| crystal | functional | result |
|---|---|---|
| Fm-3m Ca(110) on Aem2 Bi2TeO5(100), fit 2 | r2SCAN+rVV10 | shortest interatomic distance across the interface 2.13 Å; dipole potential step across the interface -0.323 eV |
| germanium selenide (100) (Pnma) grown on silicon(111) (Fd$\bar{3}$m) | r2SCAN+rVV10 | shortest interatomic distance across the interface 2.35 Å |
| copper(110) (Fm$\bar{3}$m) grown on scandium oxide (110) (Ia$\bar{3}$) | r2SCAN+rVV10 | shortest interatomic distance across the interface 1.93 Å; dipole potential step across the interface 1.81 eV |
| aluminum(100) (Fm$\bar{3}$m) grown on neodymium oxyselenide (01$\bar{1}$1) (P$\bar{3}$m1) | r2SCAN+rVV10 | shortest interatomic distance across the interface 1.85 Å; dipole potential step across the interface 1.25 eV |
| nickel(II) sulfide (10$\bar{1}$1) (R3m) grown on Ba$_{4}$As$_{2}$O(101) (I4/mmm) | r2SCAN+rVV10 | shortest interatomic distance across the interface 2.30 Å; dipole potential step across the interface 3.34 eV |
| magnesium aluminate (100) (Fd$\bar{3}$m) grown on gallium arsenide (100) (F$\bar{4}$3m), lattice match 2 | r2SCAN+rVV10 | shortest interatomic distance across the interface 1.91 Å |
| P21/m Ta2Se3(10-1) on P-4m2 InGaP2(100) [zincblende (110)] | r2SCAN+rVV10 | shortest interatomic distance across the interface 3.05 Å; dipole potential step across the interface 0.0247 eV |
| Pm-3m AuZn(100) on I4/mmm Ba4As2O(001) | r2SCAN+rVV10 | shortest interatomic distance across the interface 2.56 Å; dipole potential step across the interface 2.04 eV |